{"compound": "ScInSi2O7", "space_group": "No. 5", "system": "sheared by +0.75% between the [010] and [001] axes", "method": "PBEsol", "m_h* (harmonic average over directions) [m0]": 2.232, "total energy per atom referenced to zero strain [meV atom⁻¹]": 0.182, "tangential stress [GPa]": 0.632}
{"compound": "TaW2Mo2", "space_group": "No. 42", "system": "sheared by +0.75% between the [001] and [100] axes", "method": "PBE", "D(E) averaged from about 0.2 eV below to about 0.2 eV above E_F [states/eV per atom]": 0.463, "total energy per atom referenced to zero strain [meV atom⁻¹]": 0.313, "tangential stress [GPa]": 0.812}
{"compound": "InAl3O6", "space_group": "No. 146", "method": "r2SCAN", "θ_D from elastic constants [K]": 769.8}
{"compound": "K2SnGeCl6", "space_group": "No. 6", "method": "r2SCAN", "computed band gap [eV]": 3.42}
{"compound": "PrOCl", "space_group": "P4/nmm", "system": "+1.5% biaxial strain in the (001) plane", "method": "PBE", "net magnetic moment μ [μB per atom]": 0.67}
{"compound": "Ag3CuNi2Sn2", "space_group": "No. 115", "method": "SevenNet-0 (machine-learned potential)", "remark": "without LO-TO splitting", "highest phonon wavenumber at q = 0 (without LO–TO splitting) [cm^-1]": 173}
{"compound": "Ba2Au3Sb3O8", "space_group": "R32", "system": "at 7.5 GPa", "method": "PBE", "cell volume per atom [Å³/atom]": 15.6}
{"compound": "Zr2S3Te", "space_group": "No. 166", "method": "SevenNet-l3i5 (machine-learned potential)", "B_0 [GPa]": 38}
{"compound": "Ga3Ge", "space_group": "No. 221", "method": "r2SCAN", "computed band gap [eV]": 0.00}
{"compound": "Ti2SSe3", "system": "sheet", "method": "PBE", "computed direct gap E_g,dir [eV]": 0.425}
{"compound": "Na2MgCd", "space_group": "No. 194", "system": "ε_[1-100] = +4.5%, uniaxial", "method": "PBE", "D(E) averaged from about 0.2 eV below to about 0.2 eV above E_F [states/eV per atom]": 0.476, "total energy per atom referenced to zero strain [meV atom⁻¹]": 4.847, "uniaxial stress (+ tensile, − compressive) [GPa]": 1.057}
{"compound": "Ta2Si3C2Ge3", "space_group": "No. 44", "method": "PBE", "formation enthalpy [eV/atom]": 0.30}